Computed values

With PBEsol, we obtain for Ga2Cr2Lu in I4/mmm a calculated density of 8.628 g/cm³, a mean nearest-neighbour (NN) spacing of 2.566 Å, an a-axis length of 3.717 Å, a unit-cell edge length c of 11.66 Å and a mean distance between the lutetium site and the 8 closest atoms of 2.900 Å.
With r2SCAN, we obtain for Ag3Pt in P63/mmc (started as Cmcm) a calculated density of 11.78 g/cm³, a mean nearest-neighbour (NN) spacing of 2.673 Å, an a-axis length of 4.546 Å, a unit-cell edge length c of 8.173 Å and a closest interatomic contact involving platinum of 2.625 Å.
Calculations on PtB in I41/amd with r2SCAN yield a calculated density of 15.68 g/cm³, a mean nearest-neighbour (NN) spacing of 2.016 Å, an a-axis length of 3.435 Å, a unit-cell edge length c of 14.79 Å and a mean distance between the platinum site and the 7 closest atoms of 2.433 Å. In the lab, PtB (hexagonal, P63/mmc) shows a density of 17.25 g/cm³ (theoretical density from lattice).
Calculations on Ba3Ag2P4 in C2/m with PBEsol yield a calculated density of 5.718 g/cm³, a mean nearest-neighbour (NN) spacing of 2.648 Å, an a-axis length of 11.62 Å, a b of 4.450 Å, a unit-cell edge length c of 8.469 Å and a lattice angle β of the conventional cell of 94.54 degrees.
Calculations on α-UO3 in P-3m1 with HSE06 yield a calculated density of 9.500 g/cm³, a mean nearest-neighbour (NN) spacing of 2.130 Å, an a-axis length of 3.760 Å, a unit-cell edge length c of 4.083 Å and a closest interatomic contact involving uranium of 2.041 Å. Experimentally, it has a density of 8.34 g/cm³ (α, hexagonal, X-ray) and a = 3.963, c = 4.16 Å (UO3(I), hexagonal, X-ray diffraction).
Calculations on CuLa3 in P4/mmm with r2SCAN yield a calculated density of 6.501 g/cm³, a mean nearest-neighbour (NN) spacing of 3.275 Å, an a-axis length of 3.683 Å, a unit-cell edge length c of 9.043 Å and a closest interatomic contact involving copper of 3.139 Å.
Calculations on ZnHg3Pb2S6 in P3m1 with PBEsol yield a calculated density of 6.529 g/cm³, a mean nearest-neighbour (NN) spacing of 2.538 Å, an a-axis length of 4.113 Å, a unit-cell edge length c of 22.11 Å and a mean distance between the lead site and the 4 closest atoms of 2.829 Å.
With PBEsol, we obtain for Co4PtFe3 in P4/mmm a calculated density of 10.84 g/cm³, a mean nearest-neighbour (NN) spacing of 2.414 Å, an a-axis length of 5.717 Å, a unit-cell edge length c of 2.806 Å and a mean distance between the cobalt site and the 12 closest atoms of 2.558 Å.